Simulation summary

formula, space group, system, theory, electronic density of states near the Fermi level (within about 0.4 eV) [states/eV per atom]
TiHf5NbC7 (titanium hafnium niobium carbide), #8, "neutral carbon vacancy defect (site 5 of 7), cell size N_atoms = 42", HSE03, 0.175